Relaxed structures from a DFT study of the reaction O-AlEt2* + N2H4 → O-AlEt(NHNH2)* + C2H6 (co-reactant's ligand exchange; following O-H* + AlEt3 → O-AlEt2* + C2H6; the grafted Al is bonded to one O and one OH of the surface) on α-cristobalite SiO2(101) with 4.9 single silanols per nm²

They can include metastable forms, forms that only their symmetry keeps from distorting, and reference structures, such as a clean host or a free molecule. Many lattices were held, and may come from another functional. Learned potentials proposed many of the starting structures, and made any amorphous part.

A slab (1 Al, 4 C, 29 H, 2 N, 64 O and 32 Si atoms), relaxed in r2SCAN+rVV10 with the first 40 atoms held:
132
Lattice="12.8567 0 0 -2.0524 12.6918 0 0 0 25" pbc="T T F"
H 7.08 2.814 6
H 3.353 5.987 6
H -0.375 9.16 6
H 8.755 12.333 6
H 1.73 0.184 6.474
H 10.859 3.357 6.474
H 7.132 6.53 6.474
H 3.405 9.703 6.474
O 5.86 1.102 7.332
O 2.133 4.275 7.332
O 11.262 7.448 7.332
O 7.535 10.621 7.332
Si 6.589 2.542 7.355
Si 2.862 5.715 7.355
Si -0.866 8.888 7.355
Si 8.264 12.061 7.355
Si 2.254 0.294 7.843
O 9.266 0.518 7.774
Si 11.383 3.467 7.843
O 5.539 3.691 7.774
Si 7.656 6.64 7.843
O 1.812 6.864 7.774
Si 3.929 9.813 7.843
O 10.942 10.037 7.774
O 0 2.816 7.898
O 9.129 5.989 7.898
O 5.402 9.162 7.898
O 1.675 12.335 7.898
Si 5.232 0.017 8.345
O 2.383 1.84 8.29
Si 1.505 3.19 8.345
O 11.512 5.013 8.29
Si 10.634 6.363 8.345
O 7.785 8.186 8.29
Si 6.907 9.536 8.345
O 4.058 11.358 8.29
O 7.806 2.577 8.414
O 4.078 5.75 8.414
O 0.351 8.923 8.414
O 9.48 12.096 8.414
Si 5.383 4.896 8.849
Si 10.774 11.238 8.846
Si 9.103 1.719 8.85
O 10.411 2.67 8.869
O 6.683 5.851 8.866
Si 1.65 8.067 8.86
O 2.956 9.018 8.866
O -0.776 12.191 8.871
O 5.249 0.623 9.845
O 1.531 3.784 9.848
O 10.681 7.01 9.821
O 6.962 10.182 9.818
O 8.869 1.154 10.343
O 10.519 10.654 10.331
O 5.216 4.336 10.355
O 1.457 7.51 10.367
O 9.301 5.279 11.218
O 5.496 8.504 11.199
Si 4.618 0.374 11.313
O 0.104 2.136 11.341
Si 0.901 3.544 11.311
Si 10.033 6.723 11.262
Si 6.286 9.917 11.251
O 1.748 11.671 11.295
O -0.112 4.758 11.639
O 8.974 7.892 11.611
O 5.266 11.119 11.58
O 3.638 1.614 11.667
Si 11.054 10.801 11.845
Si 9.397 1.313 11.864
Si 5.725 4.56 11.877
Si 1.945 7.715 11.903
O 10.861 0.648 11.994
O -0.334 10.168 11.979
O 7.196 3.944 12.118
O 3.425 7.099 12.11
O 9.555 2.869 12.285
O 5.826 6.124 12.271
O 2.044 9.265 12.331
O -1.688 12.351 12.309
O 5.789 0.367 12.433
Si 12.378 1.044 12.384
O 2.068 3.567 12.433
Si 8.752 4.267 12.367
O 11.192 6.766 12.39
Si 4.967 7.489 12.352
O 7.445 9.905 12.383
Si 1.167 10.632 12.412
Si 8.75 9.025 12.747
O 8.369 0.546 12.842
Si 3.429 2.769 12.782
O 4.685 3.782 12.832
Si -0.349 5.901 12.763
O 10.035 10.012 12.838
Si 5.071 12.203 12.774
O 0.922 6.892 12.856
O 8.982 4.979 13.82
O 5.156 8.216 13.804
O 1.201 11.305 13.844
O 12.516 1.677 13.876
H 9.897 4.958 14.143
O -0.719 5.192 14.186
H 6.058 8.216 14.156
O 8.418 8.304 14.172
H 4.824 10.478 14.164
O 4.935 11.438 14.193
O 3.215 2.14 14.269
H 8.686 7.379 14.255
H -0.311 4.336 14.362
H 12.516 0.998 14.587
H -1.394 11.634 14.627
H 3.983 1.689 14.654
H 1.925 0.906 15.054
H 5.377 0.827 15.339
H 2.214 8.726 15.296
N -1.546 12.219 15.449
Al 1.408 11.66 15.536
N 1.813 0.131 15.724
C 4.877 0.228 16.118
H -1.719 11.564 16.209
C 2.24 9.032 16.348
H 3.642 12.265 16.449
H 3.242 9.435 16.535
H 0.162 9.608 16.493
H 1.735 0.589 16.63
C 1.146 10.072 16.661
H 2.147 8.12 16.948
H 3.737 1.897 16.995
C 4.456 1.125 17.295
H 1.174 10.315 17.733
H 5.3 1.653 17.751
H 3.986 0.54 18.095

A slab (1 Al, 4 C, 29 H, 2 N, 64 O and 32 Si atoms), relaxed in r2SCAN+rVV10 with the first 40 atoms held:
132
Lattice="12.8567 0 0 -2.0524 12.6918 0 0 0 25" pbc="T T F"
H 7.08 2.814 6
H 3.353 5.987 6
H -0.375 9.16 6
H 8.755 12.333 6
H 1.73 0.184 6.474
H 10.859 3.357 6.474
H 7.132 6.53 6.474
H 3.405 9.703 6.474
O 5.86 1.102 7.332
O 2.133 4.275 7.332
O 11.262 7.448 7.332
O 7.535 10.621 7.332
Si 6.589 2.542 7.355
Si 2.862 5.715 7.355
Si -0.866 8.888 7.355
Si 8.264 12.061 7.355
Si 2.254 0.294 7.843
O 9.266 0.518 7.774
Si 11.383 3.467 7.843
O 5.539 3.691 7.774
Si 7.656 6.64 7.843
O 1.812 6.864 7.774
Si 3.929 9.813 7.843
O 10.942 10.037 7.774
O 0 2.816 7.898
O 9.129 5.989 7.898
O 5.402 9.162 7.898
O 1.675 12.335 7.898
Si 5.232 0.017 8.345
O 2.383 1.84 8.29
Si 1.505 3.19 8.345
O 11.512 5.013 8.29
Si 10.634 6.363 8.345
O 7.785 8.186 8.29
Si 6.907 9.536 8.345
O 4.058 11.358 8.29
O 7.806 2.577 8.414
O 4.078 5.75 8.414
O 0.351 8.923 8.414
O 9.48 12.096 8.414
Si 9.103 1.72 8.85
Si 10.777 11.24 8.848
O 10.41 2.67 8.869
Si 5.382 4.895 8.85
O 6.682 5.852 8.865
Si 1.65 8.065 8.857
O 2.954 9.019 8.867
O -0.773 12.19 8.87
O 1.549 3.805 9.834
O 10.677 7.004 9.824
O 6.968 10.179 9.819
O 5.219 0.619 9.852
O 8.862 1.154 10.342
O 10.541 10.669 10.343
O 5.215 4.331 10.352
O 1.455 7.495 10.359
O 9.268 5.289 11.22
O 5.475 8.507 11.185
Si 6.279 9.912 11.243
Si 4.604 0.39 11.333
O 0.105 2.127 11.258
Si 0.901 3.54 11.285
Si 10.025 6.721 11.266
O 1.748 11.675 11.349
O -0.134 4.745 11.599
O 8.983 7.905 11.614
O 5.263 11.122 11.561
O 3.615 1.607 11.722
Si 9.396 1.322 11.86
Si 5.703 4.558 11.881
Si 1.936 7.681 11.896
Si 11.044 10.832 11.867
O 10.865 0.673 11.986
O -0.346 10.195 12.049
O 7.172 3.937 12.133
O 3.421 7.083 12.112
O 9.536 2.877 12.282
O 5.83 6.128 12.256
Si 4.962 7.484 12.339
O 2.031 9.234 12.321
O -1.695 12.385 12.326
O 5.799 0.38 12.429
Si 12.38 1.093 12.363
O 2.047 3.568 12.418
Si 8.727 4.272 12.37
O 11.183 6.743 12.396
O 7.423 9.895 12.388
Si 1.178 10.606 12.431
Si -0.359 5.861 12.748
Si 8.744 9.035 12.75
O 8.377 0.538 12.841
Si 3.404 2.777 12.838
O 4.646 3.813 12.832
O 0.911 6.859 12.846
O 10.01 10.042 12.841
Si 5.074 12.206 12.751
O 12.523 1.794 13.815
O 8.967 4.98 13.825
O 5.163 8.217 13.789
O 1.274 11.212 13.903
H 9.884 4.951 14.14
H 6.068 8.205 14.134
H 4.864 10.459 14.117
O -0.71 5.12 14.159
O 8.418 8.313 14.175
O 4.911 11.425 14.166
O 3.321 2.235 14.343
H -0.376 4.217 14.26
H 8.695 7.391 14.259
H -1.151 12.101 14.415
H -0.05 1.172 14.548
H 2.724 1.524 14.695
H 4.716 0.516 15.155
N -1.277 12.539 15.326
H 6.246 1.103 15.548
H 2.903 8.953 15.455
Al 1.367 11.644 15.548
N 2.108 0.218 15.785
H -1.682 11.824 15.931
C 5.411 0.576 16.019
H 4.031 9.98 16.327
H 3.745 12.287 16.302
C 3.095 9.421 16.425
H 1.994 0.835 16.577
H 4.394 2.301 16.832
C 1.938 10.331 16.861
H 3.277 8.616 17.143
H 1.047 9.715 17.061
C 4.83 1.364 17.181
H 4.059 0.803 17.719
H 2.167 10.811 17.821
H 5.613 1.595 17.906

A slab (1 Al, 4 C, 29 H, 2 N, 64 O and 32 Si atoms), relaxed in r2SCAN+rVV10 with the first 40 atoms held:
132
Lattice="12.8567 0 0 -2.0524 12.6918 0 0 0 25" pbc="T T F"
H 7.08 2.814 6
H 3.353 5.987 6
H -0.375 9.16 6
H 8.755 12.333 6
H 1.73 0.184 6.474
H 10.859 3.357 6.474
H 7.132 6.53 6.474
H 3.405 9.703 6.474
O 5.86 1.102 7.332
O 2.133 4.275 7.332
O 11.262 7.448 7.332
O 7.535 10.621 7.332
Si 6.589 2.542 7.355
Si 2.862 5.715 7.355
Si -0.866 8.888 7.355
Si 8.264 12.061 7.355
Si 2.254 0.295 7.843
O 9.267 0.518 7.774
Si 11.383 3.467 7.843
O 5.539 3.691 7.774
Si 7.656 6.64 7.843
O 1.812 6.864 7.774
Si 3.929 9.813 7.843
O 10.941 10.037 7.774
O 0 2.816 7.898
O 9.129 5.989 7.898
O 5.402 9.162 7.898
O 1.675 12.335 7.898
Si 5.232 0.017 8.345
O 2.383 1.84 8.29
Si 1.505 3.19 8.345
O 11.512 5.013 8.29
Si 10.634 6.363 8.345
O 7.785 8.186 8.29
Si 6.907 9.536 8.345
O 4.058 11.358 8.29
O 7.806 2.577 8.414
O 4.078 5.75 8.414
O 0.351 8.923 8.414
O 9.481 12.096 8.414
Si 9.11 1.722 8.846
Si 10.774 11.237 8.849
O 10.408 2.68 8.864
Si 5.379 4.89 8.852
O 6.679 5.85 8.866
Si 1.651 8.067 8.853
O 2.957 9.018 8.867
O -0.773 12.186 8.867
O 5.254 0.63 9.843
O 1.538 3.844 9.816
O 10.675 7.017 9.818
O 6.904 10.162 9.835
O 8.953 1.143 10.346
O 5.199 4.29 10.342
O 10.502 10.663 10.332
O 1.464 7.492 10.354
O 0.163 2.108 11.217
O 9.203 5.353 11.199
Si 4.614 0.357 11.304
Si 0.894 3.553 11.26
Si 10.006 6.758 11.256
O 5.499 8.522 11.334
Si 6.288 9.937 11.307
O 1.801 11.623 11.264
O -0.165 4.721 11.613
O 8.991 7.959 11.608
O 3.597 1.562 11.669
O 5.286 11.15 11.675
Si 11.078 10.818 11.836
Si 9.475 1.39 11.858
Si 5.698 4.492 11.87
Si 1.934 7.668 11.892
O -0.318 10.15 11.895
O 10.93 0.752 12.121
O 7.178 3.891 12.106
O 3.415 7.065 12.131
O 9.599 2.958 12.213
O 5.804 6.061 12.231
O -1.622 12.373 12.25
Si 8.718 4.305 12.342
O 2.028 9.215 12.349
O 5.785 0.389 12.43
Si 12.492 1.079 12.362
O 2.068 3.599 12.369
O 11.166 6.742 12.384
Si 4.961 7.425 12.401
O 7.481 9.97 12.398
Si 1.165 10.607 12.373
Si -0.383 5.86 12.746
O 8.409 0.655 12.826
Si 3.373 2.729 12.772
O 4.667 3.702 12.834
O 0.906 6.832 12.825
Si 8.78 9.079 12.76
O 10.071 10.047 12.846
Si 5.111 12.32 12.78
O -0.125 1.768 13.82
O 8.935 4.987 13.808
O 1.207 11.283 13.8
O 5.128 7.997 13.921
H 9.842 4.951 14.147
H 0.787 1.738 14.151
O 2.97 2.121 14.223
O -0.744 5.15 14.169
H 6.039 8.163 14.205
O 8.411 8.364 14.176
H -0.378 4.271 14.324
H 8.783 7.49 14.344
O 5.003 11.664 14.274
H 2.819 9.17 14.445
H -0.621 8.911 14.526
H 3.537 1.478 14.667
H 5.649 11.98 14.912
H 3.836 10.304 15.01
N 3.018 9.743 15.269
H 0.563 7.961 15.409
C -0.287 8.645 15.536
Al 1.48 11.005 15.514
H 4.914 0.451 15.641
H -1.092 8.056 15.991
H 3.935 8.146 16.05
N 3.394 8.932 16.403
C 0.085 9.893 16.354
C 2.199 12.636 16.365
H -0.815 10.512 16.487
H 3.441 0.654 16.589
H 2.532 8.563 16.793
H 0.359 9.598 17.378
H 3.843 11.716 17.487
C 2.995 12.388 17.657
H 5.443 0.618 18.098
H 2.373 11.908 18.419

A slab (1 Al, 4 C, 29 H, 2 N, 64 O and 32 Si atoms), relaxed in r2SCAN+rVV10 with the first 40 atoms held:
132
Lattice="12.8567 0 0 -2.0524 12.6918 0 0 0 25" pbc="T T F"
H 7.08 2.814 6
H 3.353 5.987 6
H -0.375 9.16 6
H 8.755 12.333 6
H 1.73 0.184 6.474
H 10.859 3.357 6.474
H 7.132 6.53 6.474
H 3.405 9.703 6.474
O 5.86 1.102 7.332
O 2.133 4.275 7.332
O 11.262 7.448 7.332
O 7.535 10.621 7.332
Si 6.589 2.542 7.355
Si 2.862 5.715 7.355
Si -0.866 8.888 7.355
Si 8.264 12.061 7.355
Si 2.254 0.295 7.843
O 9.267 0.518 7.774
Si 11.383 3.467 7.843
O 5.539 3.691 7.774
Si 7.656 6.64 7.843
O 1.812 6.864 7.774
Si 3.929 9.813 7.843
O 10.941 10.037 7.774
O 0 2.816 7.898
O 9.129 5.989 7.898
O 5.402 9.162 7.898
O 1.675 12.335 7.898
Si 5.232 0.017 8.345
O 2.383 1.84 8.29
Si 1.505 3.19 8.345
O 11.512 5.013 8.29
Si 10.634 6.363 8.345
O 7.785 8.186 8.29
Si 6.907 9.536 8.345
O 4.058 11.358 8.29
O 7.806 2.577 8.414
O 4.078 5.75 8.414
O 0.351 8.923 8.414
O 9.481 12.096 8.414
Si 9.11 1.722 8.847
O 10.409 2.68 8.864
Si 5.378 4.89 8.852
O 6.679 5.849 8.866
Si 1.651 8.067 8.853
O 2.957 9.019 8.867
Si 10.775 11.237 8.851
O -0.773 12.187 8.867
O 5.257 0.633 9.84
O 1.539 3.841 9.817
O 10.673 7.015 9.819
O 6.897 10.166 9.834
O 8.949 1.144 10.347
O 5.196 4.288 10.341
O 10.511 10.666 10.336
O 1.467 7.495 10.355
O 0.151 2.115 11.218
O 9.191 5.359 11.202
Si 4.612 0.364 11.297
Si 0.888 3.557 11.26
Si 10 6.761 11.256
O 5.493 8.525 11.331
Si 6.281 9.941 11.305
O 1.8 11.63 11.266
O 3.588 1.568 11.646
O -0.166 4.731 11.607
O 8.989 7.967 11.603
O 5.274 11.15 11.679
Si 11.075 10.827 11.846
Si 9.464 1.396 11.861
Si 5.689 4.491 11.87
Si 1.93 7.675 11.895
O -0.318 10.168 11.924
O 10.919 0.758 12.126
O 7.169 3.892 12.11
O 3.41 7.075 12.146
O 9.591 2.965 12.213
O 5.796 6.062 12.226
Si 8.708 4.31 12.344
O -1.632 12.383 12.257
O 5.783 0.41 12.421
Si 12.479 1.089 12.365
O 2.058 3.598 12.375
O 11.159 6.744 12.386
Si 4.96 7.429 12.403
O 2.024 9.223 12.35
O 7.476 9.976 12.392
Si 1.171 10.62 12.384
Si -0.388 5.864 12.745
O 8.394 0.664 12.827
Si 3.365 2.723 12.76
O 4.653 3.702 12.831
O 0.899 6.841 12.827
Si 8.772 9.084 12.758
O 10.064 10.052 12.849
Si 5.101 12.324 12.777
O -0.137 1.784 13.822
O 8.924 4.992 13.81
O 1.24 11.301 13.811
O 5.145 8.001 13.92
H 0.776 1.751 14.15
O 2.976 2.078 14.202
H 9.831 4.955 14.151
O -0.743 5.148 14.166
H 6.059 8.174 14.192
O 8.392 8.363 14.168
H -0.393 4.259 14.307
H 8.765 7.49 14.336
O 4.99 11.639 14.257
H 2.799 9.092 14.45
H 3.494 1.339 14.546
H -0.586 8.889 14.55
H 3.844 10.238 14.935
H 5.407 12.113 14.981
N 3.029 9.697 15.241
H 0.597 7.954 15.449
Al 1.529 10.987 15.521
C -0.253 8.639 15.565
H 4.825 0.569 15.775
H -1.058 8.055 16.028
H 4.001 8.157 16.068
N 3.434 8.936 16.399
C 0.117 9.9 16.362
H -0.781 10.523 16.483
C 2.268 12.56 16.462
H 2.48 1.033 16.771
H 2.586 8.551 16.805
H 3.09 12.194 17.097
C 3.316 0.623 17.349
H 0.388 9.622 17.392
H 3.768 1.461 17.892
H 0.825 12.645 18.095

A slab (1 Al, 4 C, 29 H, 2 N, 64 O and 32 Si atoms), relaxed in r2SCAN+rVV10 with the first 40 atoms held:
132
Lattice="12.8567 0 0 -2.0524 12.6918 0 0 0 25" pbc="T T F"
H 7.08 2.814 6
H 3.353 5.987 6
H -0.375 9.16 6
H 8.755 12.333 6
H 1.73 0.184 6.474
H 10.859 3.357 6.474
H 7.132 6.53 6.474
H 3.405 9.703 6.474
O 5.86 1.102 7.332
O 2.133 4.275 7.332
O 11.262 7.448 7.332
O 7.535 10.621 7.332
Si 6.589 2.542 7.355
Si 2.862 5.715 7.355
Si -0.866 8.888 7.355
Si 8.264 12.061 7.355
Si 2.254 0.295 7.843
O 9.267 0.518 7.774
Si 11.383 3.467 7.843
O 5.539 3.691 7.774
Si 7.656 6.64 7.843
O 1.812 6.864 7.774
Si 3.929 9.813 7.843
O 10.941 10.037 7.774
O 0 2.816 7.898
O 9.129 5.989 7.898
O 5.402 9.162 7.898
O 1.675 12.335 7.898
Si 5.232 0.017 8.345
O 2.383 1.84 8.29
Si 1.505 3.19 8.345
O 11.512 5.013 8.29
Si 10.634 6.363 8.345
O 7.785 8.186 8.29
Si 6.907 9.536 8.345
O 4.058 11.358 8.29
O 7.806 2.577 8.414
O 4.078 5.75 8.414
O 0.351 8.923 8.414
O 9.481 12.096 8.414
Si 9.109 1.721 8.848
O 10.408 2.679 8.864
Si 5.379 4.89 8.852
O 6.679 5.849 8.866
Si 1.652 8.067 8.853
O 2.956 9.02 8.867
Si 10.775 11.237 8.85
O -0.773 12.187 8.867
O 5.257 0.64 9.836
O 1.535 3.838 9.82
O 10.672 7.014 9.819
O 6.9 10.17 9.831
O 8.944 1.145 10.348
O 5.196 4.291 10.342
O 10.512 10.664 10.335
O 1.473 7.492 10.355
O 0.136 2.123 11.226
O 9.201 5.35 11.206
Si 4.61 0.374 11.292
Si 0.882 3.56 11.264
Si 10 6.758 11.256
O 5.497 8.517 11.313
Si 6.281 9.935 11.299
O 1.798 11.64 11.259
O 3.584 1.575 11.64
O -0.162 4.743 11.611
O 8.984 7.96 11.602
O 5.267 11.135 11.677
Si 11.072 10.83 11.845
Si 9.449 1.384 11.869
Si 5.687 4.494 11.873
Si 1.933 7.681 11.895
O -0.318 10.178 11.928
O 10.908 0.751 12.128
O 7.167 3.897 12.116
O 9.578 2.952 12.228
O 5.793 6.063 12.235
O 3.413 7.086 12.159
O 2.024 9.231 12.342
O -1.639 12.387 12.255
O 5.782 0.423 12.413
Si 12.467 1.089 12.369
O 2.052 3.598 12.38
Si 8.708 4.306 12.35
O 11.16 6.754 12.385
Si 4.966 7.436 12.402
O 7.472 9.969 12.389
Si 1.174 10.629 12.377
Si -0.386 5.877 12.749
O 8.38 0.642 12.828
Si 3.362 2.726 12.759
O 4.65 3.705 12.831
O 0.9 6.855 12.83
Si 8.771 9.08 12.754
O 10.062 10.048 12.846
Si 5.083 12.306 12.775
O -0.15 1.776 13.828
O 8.928 4.993 13.814
O 1.258 11.307 13.806
O 5.182 8.029 13.909
H 0.76 1.737 14.16
O 2.983 2.072 14.201
H 9.836 4.959 14.15
O -0.752 5.166 14.169
H 6.107 8.19 14.154
O 8.391 8.358 14.165
O 4.942 11.58 14.231
H -0.37 4.296 14.339
H 8.765 7.484 14.329
H 3.499 1.321 14.518
H -0.577 8.884 14.52
H 2.519 8.907 14.55
H 3.731 9.976 14.742
H 4.945 12.155 15.003
N 2.927 9.555 15.223
Al 1.507 10.946 15.51
H 0.458 7.964 15.614
C -0.359 8.693 15.578
H 4.988 0.4 15.658
H -1.242 8.191 15.993
H 4.176 8.248 16.072
C 0.003 9.986 16.328
H -0.873 10.652 16.346
N 3.339 8.755 16.353
C 2.394 12.482 16.403
H 3.682 0.465 16.816
H 3.6 9.399 17.093
H 4.222 11.526 17.165
H 0.201 9.751 17.383
C 3.369 12.113 17.533
H 5.845 0.292 18.045
H 2.879 11.505 18.302

A slab (1 Al, 4 C, 29 H, 2 N, 64 O and 32 Si atoms), relaxed in r2SCAN+rVV10 with the first 40 atoms held:
132
Lattice="12.8567 0 0 -2.0524 12.6918 0 0 0 25" pbc="T T F"
H 7.08 2.814 6
H 3.353 5.987 6
H -0.375 9.16 6
H 8.755 12.333 6
H 1.73 0.184 6.474
H 10.859 3.357 6.474
H 7.132 6.53 6.474
H 3.405 9.703 6.474
O 5.86 1.102 7.332
O 2.133 4.275 7.332
O 11.262 7.448 7.332
O 7.535 10.621 7.332
Si 6.589 2.542 7.355
Si 2.862 5.715 7.355
Si -0.866 8.888 7.355
Si 8.264 12.061 7.355
Si 2.254 0.294 7.843
O 9.266 0.518 7.774
Si 11.383 3.467 7.843
O 5.539 3.691 7.774
Si 7.656 6.64 7.843
O 1.812 6.864 7.774
Si 3.929 9.813 7.843
O 10.942 10.037 7.774
O 0 2.816 7.898
O 9.129 5.989 7.898
O 5.402 9.162 7.898
O 1.675 12.335 7.898
Si 5.232 0.017 8.345
O 2.383 1.84 8.29
Si 1.505 3.19 8.345
O 11.512 5.013 8.29
Si 10.634 6.363 8.345
O 7.785 8.186 8.29
Si 6.907 9.536 8.345
O 4.058 11.358 8.29
O 7.806 2.577 8.414
O 4.078 5.75 8.414
O 0.351 8.923 8.414
O 9.48 12.096 8.414
Si 9.101 1.719 8.847
Si 10.774 11.239 8.846
O 10.411 2.668 8.868
Si 5.382 4.895 8.85
O 6.683 5.852 8.865
Si 1.651 8.066 8.858
O 2.957 9.018 8.866
O -0.774 12.189 8.871
O 5.253 0.621 9.846
O 1.55 3.793 9.844
O 10.68 7.01 9.822
O 6.954 10.183 9.819
O 8.858 1.141 10.332
O 10.51 10.67 10.335
O 5.218 4.327 10.354
O 1.459 7.499 10.36
O 9.294 5.288 11.221
O 5.522 8.492 11.212
Si 4.635 0.362 11.318
O 0.133 2.113 11.292
Si 0.918 3.53 11.301
Si 10.043 6.723 11.27
Si 6.299 9.913 11.262
O 1.783 11.65 11.305
O -0.109 4.729 11.638
O 9.002 7.901 11.635
O 5.275 11.106 11.612
O 3.64 1.59 11.676
Si 9.41 1.31 11.841
Si 11.07 10.811 11.84
O 10.874 0.634 11.944
Si 5.734 4.54 11.875
Si 1.957 7.691 11.893
O -0.322 10.166 11.934
O 7.205 3.921 12.111
O 3.442 7.082 12.085
O 9.579 2.866 12.248
Si 12.381 1.049 12.346
O 5.837 6.102 12.272
O 2.045 9.238 12.329
O -1.673 12.359 12.323
O 5.811 0.374 12.432
O 2.075 3.54 12.434
Si 8.761 4.255 12.359
O 11.212 6.748 12.388
Si 4.98 7.47 12.353
O 7.47 9.914 12.38
Si 1.174 10.609 12.404
O 8.395 0.551 12.837
Si 3.438 2.745 12.79
O 4.694 3.759 12.832
Si -0.336 5.873 12.762
O 0.945 6.852 12.844
Si 8.773 9.042 12.761
O 10.059 10.03 12.848
Si 5.093 12.214 12.785
O 12.481 1.732 13.82
O 8.992 4.938 13.823
O 5.15 8.181 13.813
O 1.193 11.262 13.843
H 9.906 4.915 14.147
O -0.704 5.165 14.186
H 6.05 8.201 14.168
O 8.434 8.355 14.198
H 4.775 10.552 14.232
O 4.979 11.496 14.23
O 3.215 2.117 14.279
H -0.312 4.299 14.349
H 8.778 7.466 14.35
H 12.372 1.083 14.553
H 3.989 1.726 14.707
H -1.796 11.62 14.656
H 1.727 0.786 14.827
H 0.229 8.577 14.817
H -1.276 9.355 15.261
N -1.837 12.28 15.432
H 5.209 0.333 15.504
N 1.581 0.101 15.58
Al 1.094 11.507 15.562
C -0.358 8.92 15.675
H -0.658 8.025 16.233
H 10.849 11.702 16.253
C 2.515 12.66 16.323
H 1.576 0.676 16.421
C 0.439 9.919 16.53
H 4.145 0.869 16.799
H 3.927 11.093 16.892
H 1.308 9.4 16.96
C 3.418 11.949 17.344
H -0.153 10.21 17.414
H 4.196 12.604 17.751
H 2.839 11.565 18.191

A slab (1 Al, 4 C, 25 H, 64 O and 32 Si atoms), relaxed in r2SCAN+rVV10 with the first 40 atoms held:
126
Lattice="12.8567 0 0 -2.0524 12.6918 0 0 0 25" pbc="T T F"
H 7.08 2.814 6
H 3.353 5.987 6
H -0.375 9.16 6
H 8.755 12.333 6
H 1.73 0.184 6.474
H 10.859 3.357 6.474
H 7.132 6.53 6.474
H 3.405 9.703 6.474
O 5.86 1.102 7.332
O 2.133 4.275 7.332
O 11.262 7.448 7.332
O 7.535 10.621 7.332
Si 6.589 2.542 7.355
Si 2.862 5.715 7.355
Si -0.866 8.888 7.355
Si 8.264 12.061 7.355
Si 2.254 0.294 7.843
O 9.266 0.518 7.774
Si 11.383 3.467 7.843
O 5.539 3.691 7.774
Si 7.656 6.64 7.843
O 1.812 6.864 7.774
Si 3.929 9.813 7.843
O 10.942 10.037 7.774
O 0 2.816 7.898
O 9.129 5.989 7.898
O 5.402 9.162 7.898
O 1.675 12.335 7.898
Si 5.232 0.017 8.345
O 2.383 1.84 8.29
Si 1.505 3.19 8.345
O 11.512 5.013 8.29
Si 10.634 6.363 8.345
O 7.785 8.186 8.29
Si 6.907 9.536 8.345
O 4.058 11.358 8.29
O 7.806 2.577 8.414
O 4.078 5.75 8.414
O 0.351 8.923 8.414
O 9.48 12.096 8.414
Si 9.105 1.718 8.857
O 10.408 2.674 8.869
Si 5.379 4.895 8.856
O 6.683 5.849 8.866
Si 1.651 8.065 8.853
O 2.954 9.02 8.865
Si 10.783 11.237 8.857
O -0.777 12.199 8.864
O 5.228 0.662 9.825
O 1.51 3.836 9.821
O 10.64 7.003 9.826
O 6.953 10.192 9.814
O 1.458 7.474 10.343
O 8.906 1.148 10.362
O 5.189 4.354 10.368
O 10.61 10.655 10.356
O 0.015 2.206 11.245
O 5.448 8.524 11.176
Si 6.245 9.933 11.227
O 1.656 11.746 11.25
Si 4.52 0.448 11.259
Si 0.812 3.618 11.254
O 9.18 5.349 11.256
Si 9.958 6.774 11.265
O 5.209 11.142 11.522
O 3.559 1.698 11.598
O -0.198 4.839 11.567
O 8.934 7.984 11.587
Si 9.361 1.356 11.906
Si 5.634 4.58 11.912
Si 1.905 7.738 11.88
Si 11.058 10.886 11.901
O 10.832 0.768 12.181
O 7.099 3.971 12.19
O 3.382 7.139 12.157
O 2.026 9.309 12.196
O -0.34 10.289 12.217
O -1.705 12.463 12.24
O 9.44 2.918 12.296
O 5.754 6.148 12.299
O 5.712 0.449 12.373
Si 12.386 1.15 12.388
O 1.965 3.651 12.387
Si 8.654 4.324 12.407
O 11.11 6.813 12.401
Si 4.926 7.53 12.357
O 7.373 9.967 12.385
Si 1.217 10.697 12.434
Si -0.417 5.95 12.733
Si 8.707 9.11 12.735
Si 4.971 12.261 12.653
O 8.304 0.527 12.835
Si 3.296 2.809 12.753
O 4.566 3.807 12.848
O 0.851 6.949 12.822
O 9.969 10.113 12.825
O -0.213 1.825 13.847
O 5.184 8.319 13.772
O 1.599 11.341 13.835
O 8.914 5.012 13.861
O 4.577 11.394 14.039
O -0.766 5.213 14.143
H 6.079 8.225 14.137
H 4.917 10.477 14.069
H 0.699 1.778 14.172
O 2.911 2.113 14.167
H 9.831 4.985 14.174
O 8.336 8.392 14.151
H -0.346 4.365 14.326
H 8.737 7.535 14.338
H 3.521 1.48 14.568
H 2.645 8.202 14.754
Al 2.853 11.445 15.061
H 5.253 1.368 15.3
H 1.18 8.843 15.48
C 2.228 8.6 15.682
C 5.102 0.497 15.958
C 3.013 9.828 16.162
H 4.068 9.553 16.311
H 2.237 7.781 16.41
H 6.082 0.404 16.454
H 3.04 0.913 16.63
C 4.05 0.808 17.039
H 2.668 10.103 17.171
H 4.269 1.73 17.588
H 4 -0.001 17.774
